Formula	Space group	Case	Method	Static permittivity
RbScO2	No. 194	uniaxial strain ε = +1% along [1-100]	GGA-PBEsol	18.9